First-principles data

crystal  symmetry  case  method  remark  result
ordered Hf0.5Ti1.5N  Imma, no. 74  -  r²SCAN+SOC  -  near-Fermi-level density of states (DOS, window half-width ≈ 0.4 eV) 0.456 states/eV per atom; formation energy referenced to the P42/mnm phases of Ti2N and Hf2N 25.68 meV/atom
Mn3Fe2NiAl6  Cmmm, no. 65  -  DFT-r2SCAN  doubtful  near-Fermi-level density of states (DOS, window half-width ≈ 0.4 eV) 0.465 states/eV per atom; spin polarisation near the Fermi level -20.81 %; maximum local spin moment 3.038 μB; formation energy referenced to the P4/mmm phases of MnFeAl2 and MnNiAl2 -13.28 meV/atom
NiSnGe  F-43m, no. 216  -  r²SCAN+rVV10  doubtful  near-Fermi-level density of states (DOS, window half-width ≈ 0.4 eV) 0.322 states/eV per atom
Sr2LaAl9  R-3m, no. 166  in the Ca2LaAl9 lattice  DFT-PBEsol  -  near-Fermi-level density of states (DOS, window half-width ≈ 0.4 eV) 0.455 states/eV per atom
Mg2LaYNi4Ga4  C2/m, no. 12  -  r²SCAN+rVV10  -  near-Fermi-level density of states (DOS, window half-width ≈ 0.4 eV) 0.557 states/eV per atom; formation energy referenced to the P-3m1 phases of MgLaNi2Ga2 and MgYNi2Ga2 5.701 meV/atom
CoIn4  I4/mmm, no. 139  -  AM05  -  near-Fermi-level density of states (DOS, window half-width ≈ 0.4 eV) 0.792 states/eV per atom
SnPbGe3Si3  Pm, no. 6  -  DFT (LDA)  -  near-Fermi-level density of states (DOS, window half-width ≈ 0.4 eV) 0.092 states/eV per atom; formation energy referenced to the Pm phases of Sn2Ge3Si3 and Pb2Ge3Si3 -0.895 meV/atom
ordered Hf0.5Zr0.5Mg5  C2/m, no. 12  -  DFT-HSE06  -  near-Fermi-level density of states (DOS, window half-width ≈ 0.4 eV) 0.500 states/eV per atom; frequency of the highest optical mode at Γ in the computed cell 274.0 cm⁻¹; formation energy referenced to the Cmmm phases of HfMg5 and ZrMg5 0.239 meV/atom
Cr2AlC  C2/m  -  DFT-r2SCAN  -  near-Fermi-level density of states (DOS, window half-width ≈ 0.4 eV) 0.677 states/eV per atom; spin polarisation near the Fermi level -20.54 %; maximum local spin moment 0.850 μB
TiAu2  P2/m  -  HISS  -  near-Fermi-level density of states (DOS, window half-width ≈ 0.4 eV) 0.289 states/eV per atom; spin polarisation near the Fermi level -0.12 %; maximum local spin moment 1.577 μB
In4Pb3GeTe4  Cm  -  DFT-HSE06  -  near-Fermi-level density of states (DOS, window half-width ≈ 0.4 eV) 0.068 states/eV per atom
Zn4N  Pm-3m, no. 221  -  DFT (LDA)  -  near-Fermi-level density of states (DOS, window half-width ≈ 0.4 eV) 0.328 states/eV per atom
Ti4ZrS5Se5  P3m1, no. 156  -  r²SCAN+D3(BJ)  -  near-Fermi-level density of states (DOS, window half-width ≈ 0.4 eV) 0.264 states/eV per atom
FePt2  C2/m, no. 12  -  DFT-r2SCAN  -  near-Fermi-level density of states (DOS, window half-width ≈ 0.4 eV) 0.636 states/eV per atom; spin polarisation near the Fermi level -37.92 %; frequency of the highest optical mode at Γ in the computed cell 266.0 cm⁻¹; maximum local spin moment 3.343 μB
CaAgIn2  Cmcm, no. 63  -  r²SCAN+SOC  -  near-Fermi-level density of states (DOS, window half-width ≈ 0.4 eV) 0.311 states/eV per atom
W2Mo4C5Si  P3m1  -  DFT-r2SCAN  -  near-Fermi-level density of states (DOS, window half-width ≈ 0.4 eV) 0.321 states/eV per atom